Computed values

dimerized Ge(100) (2×1) with a single H chemisorbed on every dimer atom, recoil ejection of H from the surface, one run with a 3.262 eV kick on the outermost H atom, surface bond count 1 (H-Ge), 25° from the outward normal at a random open azimuth, 1.28 nm² surface cell at 0 K / r2SCAN molecular dynamics / out-of-plane kinetic energy of the hydrogen atom at 2.73 fs 1.60 eV / out-of-plane kinetic energy of the hydrogen atom at 6.02 fs 0.66 eV / out-of-plane kinetic energy of the hydrogen atom at 12.08 fs 0.25 eV
Si(110)–H (one H per top Si atom) modified by 3.2 nm⁻² of added H, recoil ejection of H from the surface, 4.327 eV primary knock-on atom H in the topmost position, 1 H–Si bond to the slab, directed along the normal toward vacuum, 1.25 nm² cell, 0 K, one simulation / r2SCAN molecular dynamics / out-of-plane kinetic energy of the hydrogen atom at 1.93 fs 3.51 eV / out-of-plane kinetic energy of the hydrogen atom at 4.21 fs 2.07 eV / out-of-plane kinetic energy of the hydrogen atom at 7.22 fs 0.97 eV / out-of-plane kinetic energy of the hydrogen atom at 11.19 fs 0.50 eV / out-of-plane kinetic energy of the hydrogen atom at 17.86 fs 0.26 eV